DFT results

crystal & space group & system & theory & remark & result \\
\hline
Pu2Pt2In & P4/mbm & - & PBEsol+SOC & not the ground state & average DOS within approximately ±0.4 eV of the Fermi level 2.250 states/eV per atom; highest spin moment of any atom 4.522 μB; magnitude of the largest atomic orbital magnetic moment 2.621 μB \\
Pt13Ni3 & Amm2 & Co substituting for Ni (next to 2 Ni and 10 Pt), 1 in 6 & GGA-PBEsol & - & average DOS within approximately ±0.4 eV of the Fermi level 1.434 states/eV per atom; spin polarization around the Fermi energy -23.53 %; net spin magnetic moment per cell 12.27 μB; highest spin moment of any atom 2.132 μB \\
Hf2NiSi3 & Fmmm & point defect Ge(Si) (site 1 of 2), sublattice concentration 1/18 & N12 & - & average DOS within approximately ±0.4 eV of the Fermi level 0.267 states/eV per atom \\
Au5Ag2Cu & C2/m & - & vdW-DF & - & average DOS within approximately ±0.4 eV of the Fermi level 0.277 states/eV per atom \\
Y5InAl2 & Fmmm & neutral In vacancy, 32-atom cell & vdW-DF3-opt1 & - & average DOS within approximately ±0.4 eV of the Fermi level 1.235 states/eV per atom \\
Ge6Si5C & Pm & neutral point defect V(Si) (site 1 of 5), 72-atom supercell & GGA-PBEsol & doubtful: a label or description may not fit the structure that was computed & average DOS within approximately ±0.4 eV of the Fermi level 0.142 states/eV per atom \\
Ru2RhCo3Al6 & P1 & - & GGA-PBEsol & - & average DOS within approximately ±0.4 eV of the Fermi level 0.463 states/eV per atom \\
scandium digermanide & C2/c & - & GGA-PBEsol & - & average DOS within approximately ±0.4 eV of the Fermi level 0.404 states/eV per atom \\
hexagonal ZrP & P63/mmc & Hf substituting for Zr, 1 in 16 & GGA-PBEsol & - & average DOS within approximately ±0.4 eV of the Fermi level 0.291 states/eV per atom \\
Ba4Cu3O6Se & Im-3m & neutral point defect O(i), 28-atom supercell & AM05 & - & average DOS within approximately ±0.4 eV of the Fermi level 0.170 states/eV per atom \\
ZrCu2Sn & P63/mmc & Hf substituting for Zr, 1 in 8 & r2SCAN meta-GGA & - & average DOS within approximately ±0.4 eV of the Fermi level 0.261 states/eV per atom \\
ZrNbRuC & P-6m2 & point defect W(Nb), sublattice concentration 1/8 & MS1 & - & average DOS within approximately ±0.4 eV of the Fermi level 0.604 states/eV per atom \\